Computed values

Within rev-vdW-DF2//r2SCAN+rVV10, the reaction Hf(OiPr)2* + F* + iPrOH(g) → Hf(OiPr)3* + HF(g) at a top Hf atom (originally bonded to 6 F; already out on the surface, 6.3 Å from its lattice site) on fluorinated monoclinic HfO2(-111), with 18.3 F per nm² (in a rebuilt form of the surface, 1.31 nm² cell) (remark: not checked against measurements; includes a rearrangement of the surface; the surface has many rebuilt forms, and lower ones may exist; the surface is metastable, as it has a lower form) is found to have a reaction energy of the ligand uptake step of 0.07 eV. Within ωB97M-V//r2SCAN+rVV10, the reaction AlI2* + F* + SiI4(g) → AlI3* + SiFI3(g) at a top Al atom (originally bonded to 6 F) on α-AlF3(01-12) at its sixfold site (1.92 nm² cell) (remark: not checked against measurements; a state may be metastable) is found to have a reaction energy of the ligand uptake step of 1.60 eV. The reaction Zr(tfac)* + F* + Htfac(g) → Zr(tfac)2* + HF(g) (tfac = trifluoroacetylacetonate) at a top Zr atom (originally bonded to 6 F) on β-ZrF₄ (100) facet (lateral cell area of 1.54 nm²) was studied in r2SCAN+rVV10 (remark: not checked against measurements; a state may be metastable; crowded by its periodic images), where its reaction energy of the ligand uptake step equals -0.11 eV. Within rev-vdW-DF2//r2SCAN+rVV10, the reaction Mn(HCOO)* + Cl* + HCOOH(g) → Mn(HCOO)2* + HCl(g) at a top Mn atom (originally bonded to 5 Cl) on MnCl2(10-14) (1.58 nm² cell) (remark: not checked against measurements) is found to have a reaction energy of the ligand uptake step of 0.17 eV. Within ωB97M-V//r2SCAN+rVV10, the reaction Al* + N2H4(g) → Al(N2H4)* at a top Al atom (originally bonded to 3 F and 3 O) on fluorinated α-Al2O3(0001), with 10.2 F per nm² (in a rebuilt form of the surface, 1.37 nm² cell) (remark: not checked against measurements; the surface has many rebuilt forms, and lower ones may exist) is found to have a reaction energy of the ligand uptake step of -2.64 eV. The reaction Ga* + F* + H2(g) → GaH* + HF(g) at a top Ga atom (originally bonded to 5 F) on fivefold-coordinated site on GaF₃(011̄2) (lateral cell area of 2.01 nm²) was studied in r2SCAN+rVV10 (remark: not checked against measurements; a state may be metastable), where its reaction energy of the ligand uptake step equals 1.38 eV.